Simulation summary

DFT (r2SCAN) gives ordered TiGe0.5Si1.5 [No. 129] a formation energy from the elements of -0.3 eV/atom.
PET-OMAD-S (machine-learned potential) predicts that InB4PSbAs3 [No. 1] has a formation energy from the elements of 0.1 eV/atom.
DFT (PBEsol) predicts that Cd3Mg3Se5Te [No. 156] has a formation energy from the elements of -0.8 eV/atom.
SOGGA predicts that Ti5Ir [No. 65] has a formation energy from the elements of -0.4 eV/atom.